At the PBEsol level, cubic Ta (Im-3m) (under uniaxial tension along [211], all other stress components relaxed) (remark: the same calculation in r2SCAN missed its lab check) shows an ideal strength in tension (first peak of the true stress vs. strain curve) of 16.3 GPa.

According to r2SCAN+rVV10//rev-vdW-DF2, the reaction IrCl(CO)2* → Ir(CO)2* + Cl* on Si-terminated IrSi(011) (axes b < a < c) (remark: the same calculation in rev-vdW-DF2 missed its lab check) has a forward barrier Ea,fwd, referenced to the adsorbed reactant of 0.69 eV.

At the scalar-relativistic r2SCAN level, an isolated pair of neutral Cd and Te atoms (lowest electronic state found, spin-unrestricted) shows an expectation value of the total spin-squared operator S² at r = 2.4 Å of 0.00 and an expectation value of the total spin-squared operator S² at r = 2.6 Å of 0.00.

According to r2SCAN+rVV10, an unsupported (010) nanosheet comprising 4 cationic layers of orthorhombic Pca21-ZrO₂ (polar axis ∥ c, uncapped, with in-plane lattice relaxation, areas quoted as cut) (remark: not checked against measurements) has a lower principal in-plane strain from the bulk's lattice (positive if tensile) of -0.98 %, a higher principal in-plane strain from the bulk's lattice (positive if tensile) of 1.96 % and an energy gained by relaxing the in-plane lattice of 11.9 meV per cation.

According to PBE0-D4//rev-vdW-DF2, gaseous Zr2Cl8 in the saturated vapor over solid ZrCl4 (one-dimensional polymer, space group P2/c, primitive-cell Z = 2) (remark: the same calculation in rev-vdW-DF2 missed its lab check on differences between like compounds; melting and decomposition are ignored) has a vapour-phase mole fraction at the temperature where the vapour pressure reaches 1 Torr of 7.9e-05.

According to r2SCAN-D4/SMD//B3LYP-D4, neutral Si–N hydrolysis of Si(NH₂)₂F-NHSiH₃ (Si3N4 cluster model) in water (2 additional explicit water molecules, pure water, associative mechanism) (remark: this method missed its lab check; in ωB97M-V/SMD it lies below a neighboring minimum, so is no barrier from that side) has a Gibbs free energy of TS3 (H transfer) relative to the separated reactants at 25 °C of 9.5 kJ mol⁻¹ and a Gibbs free energy of the fourth transition state (H transfer) relative to the separated reactants at 25 °C of 9.5 kJ mol⁻¹.

At the HSE06-D3(BJ)//r2SCAN+rVV10 level, the reaction Ru(tmm)(CO)3 → Ru(tmm)(CO)2* + CO (Ru(tmm)(CO)3 = tricarbonyl(trimethylenemethane)ruthenium) at a full inhibitor layer of dichlorodimethylsilane (bound by SiMe2Cl2 + H* → SiC2H6Cl* + HCl; 2.6 per nm²), less one molecule per cell, on amorphous Si₃N₄ with surface densities of 4.3 NH₂ and 4.3 NH per nm² (A = 1.16 nm² per cell) (remark: not checked against measurements; its edge-sharing tetrahedra may be unusually reactive; one patch of a glass that a learned potential made; the slab has a lower form) shows a reaction energy before product desorption, relative to the separated reactants of 0.68 eV and an overall energy change of reaction from isolated reactants to isolated products of 0.81 eV.

At the r2SCAN-D4//PBE0-D3(BJ) level, the gas-phase reaction MnH(CO)5 → Mn(CO)5 + H (remark: not checked against measurements) shows a BDE at 298 K of 271.5 kJ mol⁻¹.

According to BEEF-vdW on rev-vdW-DF2 geometries, an ordered monolayer of the alkene C14H28 (Si-H* + R-CH=CH2 → Si-CH2CH2R*, R = dodecyl) on H–Si(111) (one H on each surface Si) (remark: this kind of calculation missed its lab check) has a most favourable monolayer density in terms of energy per molecule (of 3.13, 3.91 and 5.21) of 3.13 molecules/nm².

According to r2SCAN-D4//ωB97X-D3(BJ), dissociative ionization of gas-phase SnH(SiH₃) by electron impact to give Sn(SiH₃)⁺ + H + 2e⁻ (remark: not checked against measurements) has a thermochemical onset at 0 K of 9.77 eV.

According to harmonic transition-state theory on r2SCAN+rVV10//rev-vdW-DF2, protonation of adsorbed acac by H₂O* to form Hacac* and OH* on Mo(110) (Hacac: acetylacetone (enol), acac: acetylacetonate) (remark: the same calculation in rev-vdW-DF2 missed its lab check on barriers) has a common logarithm of the rate constant of the forward reaction in s⁻¹ per site, at 200 °C and unit coverages of 10.4, a common logarithm of the rate constant of the forward reaction in s⁻¹ per site, at 300 °C and unit coverages of 10.5, a common logarithm of the rate constant of the forward reaction in s⁻¹ per site, at 400 °C and unit coverages of 10.5 and a log10 of the reverse reaction rate per site in s⁻¹ at unit coverages and 300 °C of 9.6.

At the r2SCAN+rVV10 level, a wurtzite AlN (0001) film sandwiched between short-circuited SrO-terminated SrVO₃(001) electrodes (8 cation planes thick, cubic perovskite SrVO3 strained to fit the film, single domain, planes counted from the interface that the polarization points away from) (remark: not checked against measurements; an electrode reconstructed; an interface reacted) shows an out-of-plane polar off-centering of cations relative to anions in cation plane 7 of 0.51 Å and an out-of-plane polar off-centering of cations relative to anions in cation plane 8 of 0.44 Å.